Calculated properties

According to WC, rhombohedral TiVO3 [R-3, No. 148] ((11-20) plane strained biaxially by +2%, remaining dimensions unchanged) has a maximum site-projected spin moment of 1.906 μB.
At the HSE level, monoclinic Cu2TlSe2O10 [C2/m, No. 12] shows a maximum site-projected spin moment of 0.413 μB.
According to GGA-PBEsol, rhombohedral TiRuFe2O6 [R3, No. 146] has a maximum site-projected spin moment of 3.614 μB.
According to PBE+U, rhombohedral Rb2MnW3O12 [R-3m, No. 166] has a maximum site-projected spin moment of 3.000 μB.
According to GGA-PBEsol, rhombohedral NiO [R-3m, No. 166] (+2.4% equibiaxial strain in (11-20)) has a maximum site-projected spin moment of 1.274 μB, an E_strain of 8.889 meV atom⁻¹ and an average in-plane stress (tensile positive) of 6.847 GPa. Experimentally, unstrained NiO (NaCl type, rhombohedrally distorted, R-3m) has an ordered moment of 1.8 μB (for Ni).
At the HSE level, CoNiO2 [P4/mmm] (remark: not the ground state) shows a maximum site-projected spin moment of 2.707 μB.
According to PBE+U, orthorhombic Na2FeSnO4 [Pmn21, No. 31] has a maximum site-projected spin moment of 3.710 μB.
At the GGA-PBEsol level, monoclinic Mn2SiTeO7 [Cm, No. 8] (-0.8% equibiaxial strain in (001)) shows a maximum site-projected spin moment of 3.643 μB, an E_strain of 1.061 meV atom⁻¹ and an average in-plane stress (tensile positive) of -1.508 GPa.